Crystal  Space group  System  Functional  Remark  Result
SiH(NMe2)3 adsorbed on α-cristobalite SiO2(101) with 2.4 OSiMe3 and 2.4 OH per nm²  -  non-dissociative adsorption, θ = 0.61 nm⁻²  ωB97M-V//r2SCAN+rVV10  not checked against measurements; distant slab atoms move, so it may depend on the cell's size; one of several forms of this termination  adsorption energy (negative if bound) -0.86 eV
shorted VN/BaTiO3/VN ferroelectric capacitor (tetragonal P4mm film, all layers (001)-oriented)  -  17 cation planes thick, ending in TiO2, rock-salt VN strained to fit the film, abrupt single-domain model  PBEsol on r2SCAN+rVV10 geometries  the same calculation in HSE06 missed its lab check; carriers spilled into the film in r2SCAN+rVV10, so barriers and fields reflect a pinned band edge, not the interface  electron barrier (interface that the polarization points away from) -0.13 eV; electron barrier (interface that the polarization points toward) -0.23 eV; hole barrier (interface that the polarization points away from) 1.95 eV; hole barrier (interface that the polarization points toward) 2.05 eV
gas-phase ligand exchange between InF3 and Al(C2H5)3 to form In(C2H5)F2 and Al(C2H5)2F  -  -  CCSD(T)//ωB97X-D3(BJ)  not checked against measurements  reaction enthalpy at 298 K -176.1 kJ/mol
amorphous Ga-Zn oxide (Ga:Zn = 2:1)  -  O atom (bonded to 3 Ga; 3.60 Å from the defect) at interstitial H (charge +1; as a hydroxyl; nearest metals Ga at 2.2 Å, Ga at 2.3 Å, Ga at 2.6 Å, Ga at 2.8 Å and Ga at 3.4 Å)  DFT-r2SCAN  such values missed their lab check; a learned potential made the glass  quadrupole coupling C_Q of ¹⁷O 4.65 MHz; field-gradient asymmetry η 0.39
a-In2O3  -  In atom (bonded to 6 O; 3.40 Å from the defect) at an O vacancy holding two H (charge +2; as one H on metal and a hydroxyl; the missing O was bonded to 4 In; nearest metals In at 2.0 Å, In at 2.3 Å, In at 2.4 Å, In at 3.0 Å and In at 3.7 Å)  LAK on r2SCAN geometries  such values missed their lab check, which had only other elements; a learned potential made the glass  quadrupole coupling C_Q of ¹¹⁵In -270 MHz
(111)-oriented TiN terminated by a full monolayer of fluorine instead of the next plane of nitrogen  -  Mo(CO)6 adsorbed, surface cell area 0.93 nm²  optB88-vdW//r2SCAN+rVV10  not checked against measurements  molecular adsorption energy (negative if bound) -0.50 eV
hcp ruthenium (11-20) surface beneath a thin melt-quenched layer of RuO2  -  film areal density 41×10¹⁴ cm⁻², averaged over 2 structural models, A = 80 Å²  r2SCAN + Boltzmann transport  this method missed its lab check; a learned potential made the layer  diffuseness 1 - p of electron scattering (share of drift momentum lost, 0 if specular) 0.771; added resistivity times thickness per surface of a thick film (averaged over current directions) 5.94 μΩ cm nm; added resistivity times thickness per surface of a thick film (current along [0001]) 3.45 μΩ cm nm; added resistivity times thickness per surface of a thick film (current along [1-100]) 8.43 μΩ cm nm
PZT 50/50  No. 160  Sn at the Pb position, Wyckoff site 3a, coordination number 9 with O ligands, mean distance 2.77 Å, each chemical potential equal to the energy per atom of the pure element  DFT-HSE06  not checked against measurements  formation energy with Fermi level in mid gap 0.15 eV; most stable charge with Fermi level in mid gap 0.00 e; formation energy with Fermi level at valence band top (charge +2) -2.40 eV; formation energy with Fermi level at valence band top (charge 0) 0.15 eV
interstitial carbon close to the interface of SiO2 with the (11-20) face of 4H-SiC  -  0.9 Å into the 4H-SiC from interface 1, bonded to 1 C + 2 Si at charge +2, bonded to 1 C + 3 Si at charge -2  DFT-HSE06  one site in one model; a lower state of another sort isn't counted; the defect moves or rebonds away from this site; this method missed its lab check; includes rebonding  vertical level above valence band of 4H-SiC (charge +1 to 0) 1.65 eV; relaxation energy after the vertical transition (charge +1 to 0) 0.89 eV; vertical level above valence band of 4H-SiC (charge 0 to +1) 0.15 eV; relaxation energy after the vertical transition (charge 0 to +1) 0.62 eV; mass-weighted displacement ΔQ between the charge states (+1/0) 9.0 amu^½ Å
CaF2(111)  -  ligand transfer F* + SiCl4 → Cl* + SiFCl3, which hands Cl to a top Ca atom (originally bonded to 7 F), 1.52 nm² supercell  HSE06-D3(BJ)//r2SCAN+rVV10  r2SCAN+rVV10 missed its lab check on barriers  activation barrier (from the adsorbed state) 0.37 eV; transition-state energy (relative to the separated reactants) -0.28 eV; reverse barrier (from an intermediate) 1.06 eV; overall barrier (largest rise from any state to a later one, desorption included) 0.59 eV
elementary step Al(C2H5)I2* + * → AlI2* + C2H5* on Al-terminated Al3Ti(110)  -  -  r2SCAN+rVV10//rev-vdW-DF2  this method puts whole depositions too far uphill  reaction energy (each species adsorbed separately) 0.25 eV
gaseous TiF(OH)⁻  -  doublet, anion of: fluoro(hydroxo)titanium  ωB97X-D3(BJ)  -  harmonic wavenumber (mode 2 of 6 in ascending order) 273 cm-1; harmonic wavenumber (mode 3 of 6 in ascending order) 278 cm-1; harmonic wavenumber (mode 4 of 6 in ascending order) 552 cm-1; harmonic wavenumber (mode 5 of 6 in ascending order) 678 cm-1; harmonic wavenumber (mode 6 of 6 in ascending order) 4054 cm-1
the gas-phase reaction SiBr(CH3)3 → Si(CH2)(CH3)2 + HBr  -  -  RPBE//PBE0-D3(BJ)  the same calculation in ωB97M-V missed its lab check on main-group barriers; the saddle lies below the separated products  activation enthalpy at 298 K (one step) 260.3 kJ/mol
amorphous In-Ga-Zn oxide (In:Ga:Zn = 1:2:1)  -  In atom (neighbours O at 2.18, 2.19, 2.19, 2.22, 2.23 and 2.23 Å; nearest metal Ga at 3.12 Å; 3.92 Å from the defect) at an O vacancy holding one H (charge 0; as H on metal; the missing O was bonded to 1 In and 2 Ga; nearest metals In at 1.5 Å, Ga at 1.8 Å, Zn at 2.3 Å, Ga at 2.8 Å and Zn at 3.7 Å)  DFT-r2SCAN  not checked against measurements; a learned potential made the glass; this method's Ga and In couplings were 30 to 70% too small in two measured radicals; the isotropic part lacks core polarization; this form is never the stable one in HSE06  isotropic ¹¹⁵In hyperfine coupling -30.5 MHz; principal ¹¹⁵In hyperfine value (smallest in size) -30.2 MHz; principal ¹¹⁵In hyperfine value (middle in size) -30.5 MHz; principal ¹¹⁵In hyperfine value (largest in size) -31.0 MHz
Ru(PF3)* on P-precovered Ru(0001), 5.9 P nm⁻²  -  supercell area of 1.02 nm²  RPBE//rev-vdW-DF2  the same calculation in rev-vdW-DF2 missed its lab check on clean surfaces; the surface itself rearranges  formation energy (against Ru(s), HF(g), PH3(g) and H2(g)) -2.03 eV
dimerized Si(100)-(2×1) surface saturated with one H atom per dimer atom  -  reaction Si-H* + Ru(EtCp)(dmpd) → Si-Ru(EtCp)* + Hdmpd (Ru(EtCp)(dmpd) = (2,4-dimethylpentadienyl)(ethylcyclopentadienyl)ruthenium), A = 1.18 nm², P = 10 Pa  transition-state theory on r2SCAN+rVV10  not checked against measurements  Arrhenius activation energy of desorption of the gaseous product (250 °C) 1.62 eV; log10 of the prefactor of desorption of the gaseous product in s⁻¹ (250 °C) 19.8; log10 of the rate constant of desorption of the gaseous product in s⁻¹ (250 °C) 4.2
bare Pt(111) versus amorphous SiO2 with 4.1 OH per nm²  -  initial uptake of tricarbonyl(trimethylenemethane)ruthenium after the inhibitor aniline (100 Pa; a full layer wherever it stays), precursor at 10 Pa  transition-state theory on rev-vdW-DF2//r2SCAN+rVV10 (no better than guessing on published processes)  this method missed its lab check on sticking probabilities; first steps on ideal surfaces, not a film's selectivity; one patch of a glass that a learned potential made; the limits are for a further step that takes 1 s or no time; the reference surface relaxed to a lower form; the slab has a lower form; this approach missed its lab check on selectivity  lower limit of log10 of the uptake rate on Pt(111) over that on SiO2 (350 °C) 7.5; upper limit of log10 of the uptake rate on Pt(111) over that on SiO2 (350 °C) 11.6
surface reaction SiCl2N(C(CH3)(NCH3))(CH3)(ads) → Me-amd(ads) + SiCl2(ads) on RuSi(110) (CsCl structure type, Ru/Si termination)  -  Me-amd: N,N'-dimethylacetamidinate  RPBE//rev-vdW-DF2  not checked against measurements  reaction energy (each species adsorbed separately) 0.08 eV
the reaction CH2* → CH* + H* on Co(0001)  -  -  RPBE//rev-vdW-DF2  -  activation barrier from the adsorbed reactant 0.25 eV
4H-silicon carbide  No. 186  Al interstitial defect, 4H, q = +3, n_def = 1×10²⁰ cm⁻³, without phonon-carrier scattering, isotropic average  HSE06 (partly with r2SCAN force constants) + T-matrix and Boltzmann transport  the same calculation in r2SCAN missed its lab check on dopants that give free carriers; the defect's scattering is probably a little low  lattice thermal conductivity at 300 K (free paths limited by boundaries to 20 nm) 23.5 W/(m K); lattice thermal conductivity at 300 K (free paths limited by boundaries to 100 nm) 53.0 W/(m K); lattice thermal conductivity at 300 K (free paths limited by boundaries to 1000 nm) 125 W/(m K)
Al5Mo  No. 167  N interstitial defect  DFT-r2SCAN  -  relaxation volume (192-site supercell) 7.4 Å³; distance from the defect atom to the nearest Al atom 1.86 Å
aluminum nitride  No. 186  basal Shockley partial with an angle of 30° between its Burgers vector and line direction, Burgers vector 1/3⟨1-100⟩, line along ⟨11-20⟩, glide plane (0001), core structure: Al core: glide set, with its core atoms paired along the line; N core: glide set, unreconstructed, dipole array with cores 14 Å apart  dielectric-dependent r2SCAN hybrid on r2SCAN geometries  the same calculation in HSE06 missed its lab check; the cell has little or no gap, so it may not be converged  highest filled level above the bulk valence band (over both cores, with a bulk gap of 6.64 eV) 2.01 eV; lowest empty level above the bulk valence band (over both cores, with a bulk gap of 6.64 eV) 3.33 eV
a-InGaZnO4 cooled at a rate of 3 × 10¹² K/s  -  O atom (bonded to 2 Ga and 1 Zn at 1.86 to 2.00 Å), melt-quench model no. 8, without defects  r2SCAN with semicore states  such values missed their lab check; a learned potential made the glass  quadrupole coupling C_Q of ¹⁷O 5.29 MHz
gas-phase reaction Al(C2H5)2Cp → AlCp + CH3CH2CH2CH3  -  -  ωB97M(2)//PBE0-D3(BJ)  not checked against measurements  reaction enthalpy at 298 K 7.7 kJ/mol
isolated neutral H–As atom pair  -  zero of energy at infinitely separated atoms, lowest electronic state obtained  scalar-relativistic MP2  not checked against measurements  interaction energy (1.2 Å apart) -1.100 eV; interaction energy (1.3 Å apart) -2.011 eV
adlayer of Cp on Ir(211)  -  supercell area of 1.82 nm²  optB88-vdW//rev-vdW-DF2  not checked against measurements; a forced packing, past saturation  mean formation energy per adsorbate (4.4 per nm², against CH4(g) and H2(g)) 4.73 eV; mean formation energy per adsorbate (4.9 per nm², against CH4(g) and H2(g)) 5.10 eV
the transition state in the aqueous cleavage of the Si-O bond of Si(CH3)3-OH (a cluster model of a low-k organosilicate) by HF  -  3 further explicit waters, etchant at 1 mol/L, direct path with no adduct; at this point: Si-F forms and Si-O breaks  ωB97M-V/SMD//B3LYP-D4  -  Si-O Wiberg bond order (bond to the leaving group) 0.51; intrinsic atomic orbital charge on the central Si 1.57 e; intrinsic atomic orbital charge on the leaving O -0.69 e; Si-F Wiberg bond order (forming bond) 0.05
gas-phase EI fragmentation pathway Ni(O2CH)2 + e⁻ → [Ni(O2CH)]⁺ + O2CH + 2e⁻  -  -  PBE0-D3(BJ)//ωB97X-D3(BJ)  not checked against measurements; a ground state's spin is unsure  thermochemical threshold energy at 0 K 12.31 eV
Si2N2O  Cmc21  F on O's site next to a vacancy of N, in its lowest form at each charge  DFT-r2SCAN  the supercell may bias an open shell's anisotropy; not checked against measurements  slope of the formation energy with tensile biaxial strain in the (001) plane (charge -1, Fermi level at the valence band top) -17 meV/%; slope of the formation energy with tensile strain under uniaxial stress along [100] (charge -1, Fermi level at the valence band top) 39 meV/%
gaseous Ag(OtBu)  -  -  PBE0-D3(BJ)  -  Ag-O distance (centre to ligand) 2.029 Å; intrinsic atomic orbital charge on the central Ag 0.59 e; Bader charge on the central Ag 0.55 e
wurtzite ZnO with La on 12.5% of the cation sites and compensating vacancies on 6.25% of the cation sites  -  stress-free, one quasi-random Zn39La6O48 cell  r2SCAN+rVV10  not checked against measurements  lattice constant a 3.286 Å; lattice constant c 5.262 Å
the reaction Zn(acac)* → Zn* + acac* on Mo(110)  -  acac: acetylacetonate  harmonic transition-state theory on r2SCAN+rVV10//rev-vdW-DF2  the same calculation in rev-vdW-DF2 missed its lab check on barriers; no saddle, as the path falls straight to the products; a reactant or product has no intact minimum  log10 of the backward rate constant in s⁻¹ (300 °C, per site at unit coverages) 9.7